{"compound": "interstitial O atom in the vicinity of the a-HfO2/a-InGaZn4O7 interface", "system": "0.5 Å inside a-InGaZn4O7 from interface 1, coordinated by 2 O (q = +2) or by 2 Hf and 1 Zn (q = -2)", "method": "TASK", "remark": "one site in one model; the glass itself may hold the carrier; the defect moves or rebonds away from this site; its depth differs with its charge; the same calculation in HSE06 missed its lab check", "E(+2/0) − E_V, with E_V of amorphous InGaZn4O7 [eV]": 0.11}